Formula  System  Method  Remark  Energy relative to the polar form [meV per 5-atom cell]
α-In2Se3-type monolayer In2SSe2 (S-In-Se-In-Se, bottom to top)  the polar form is the one with its fourfold metal below, in a form with sixfold metals and the middle anion off-centre, on the polar form's lattice  LDA  not checked against measurements  -60.16